Computed values

wet-etch step in which aqueous HF2⁻ breaks the Ge-Si bond of the SiGe cluster model Ge(SiH3)(OH)2-SiH3, no further explicit waters, etchant at 1 mol/L, associative path by ωB97M-V/SMD//B3LYP-D4 (remark: this method missed its lab check; with so few waters the separated reactants lie too high, so the etchant seems too reactive) → Gibbs energy of the product complex relative to the separated reactants (25 °C) -45.4 kJ/mol
splitting of the Si–Si linkage in Si(SiH3)2(OH)-SiH3 (a molecular model of silicon) by the combined action of HF and H3O⁺ in water, 3 additional explicit water molecules, 1 M preassociated etchant, associative pathway by ωB97M-V/C-PCM//B3LYP-D4 (remark: this method missed its lab check; a structure keeps a stray imaginary mode) → Gibbs energy of the product complex relative to the separated reactants (25 °C) -83.8 kJ/mol
aqueous cleavage of the Zn-O bond of Zn(OH)(H2O)2-OZn(OH)(H2O)2 (a cluster model of an oxide of In, Ga, Zn or Sn, such as IGZO or ITO) by oxalic acid, 1 M etchant, 3 more waters treated explicitly, bond from the metal to the incoming group forms first by PBE0-D3(BJ)/SMD//B3LYP-D4 (remark: this method missed its lab check; includes the metal's uptake of water; the metal may hold too few waters; forms with a further bridge, which can be much lower, were left out) → Gibbs energy of the product complex relative to the separated reactants (25 °C) -99.4 kJ/mol
the aqueous cleavage of the Si-N bond of Si(NHSiH3)2(OH)-NHSiH3 (a cluster model of silicon nitride) by HF with H3PO4, 3 further explicit waters, etchant at 1 mol/L, its parts already together, associative path by r²SCAN-D4/SMD//B3LYP-D4 (remark: this method missed its lab check) → Gibbs energy of the product complex relative to the separated reactants (25 °C) -44.1 kJ/mol
the aqueous cleavage of the Si-N bond of Si(OH)2F-NHSiH3 (a cluster model of silicon nitride) by acid hydrolysis with H3O⁺, 3 further explicit waters, etchant at 1 mol/L, associative path by DLPNO-CCSD(T)/CBS//B3LYP-D4 plus ωB97M-V/SMD solvation (remark: this method missed its lab check) → Gibbs energy of the product complex relative to the separated reactants (25 °C) -30.5 kJ/mol
Si–N bond cleavage by aqueous HF2⁻ in the silicon nitride cluster model Si(NHSiH3)2(OH)-NHSiH3, 3 additional explicit H₂O, etchant at 1 mol L⁻¹, associative reaction path by LC-ωPBE-D3(BJ)/SMD//B3LYP-D4 (remark: this method missed its lab check) → Gibbs energy of the product complex relative to the separated reactants (25 °C) -25.5 kJ/mol
the aqueous cleavage of the Si-O bond of Si(OH)3-OSi(OH)3 (a cluster model of SiO2) by HF2⁻, 3 further explicit waters, etchant at 1 mol/L, associative path by ωB97M-V/C-PCM//B3LYP-D4 (remark: this method missed its lab check) → Gibbs energy of the product complex relative to the separated reactants (25 °C) -4.2 kJ/mol
wet-etch step in which aqueous NH2O⁻ breaks the Ge-Si bond of the SiGe cluster model Ge(SiH3)(OH)2-SiH3, 3 additional explicit H₂O, etchant at 1 mol L⁻¹, associative reaction path by PBE0-D3(BJ)/SMD//B3LYP-D4 (remark: this method missed its lab check) → Gibbs energy of the product complex relative to the separated reactants (25 °C) -8.1 kJ/mol
aqueous cleavage of the Ge-Ge bond of Ge(OGeH3)3-GeH3 (a cluster model of germanium under its native oxide) by OH⁻, 3 additional explicit H₂O, etchant at 1 mol L⁻¹, associative reaction path by ωB97M-V/SMD//B3LYP-D4 (remark: this method missed its lab check) → Gibbs energy of the product complex relative to the separated reactants (25 °C) -1.7 kJ/mol
aqueous cleavage of the Si-O bond of Si(OSi(OH)3)2F-OSi(OH)3 (a cluster model of SiO2) by HF2⁻, 3 additional explicit H₂O, etchant at 1 mol L⁻¹, associative reaction path by ωB97M-V/C-PCM//B3LYP-D4 (remark: this method missed its lab check) → Gibbs energy of the product complex relative to the separated reactants (25 °C) 3.5 kJ/mol
H2PO4⁻-assisted hydrolysis of the Si–O bond in Si(OH)2F-OSi(OH)3 (SiO2 cluster model) in aqueous solution, 3 additional explicit H₂O, etchant at 1 mol L⁻¹, associative reaction path by ωB97M-V/C-PCM//B3LYP-D4 (remark: this method missed its lab check) → Gibbs energy of the product complex relative to the separated reactants (25 °C) -9.9 kJ/mol
the aqueous cleavage of the Si-H bond of Si(SiH3)F2-H (a cluster model of silicon) by HF2⁻, 3 further explicit waters, etchant at 1 mol/L, associative path by r²SCAN-D4/SMD//B3LYP-D4 (remark: this method missed its lab check) → Gibbs energy of the product complex relative to the separated reactants (25 °C) -118.0 kJ/mol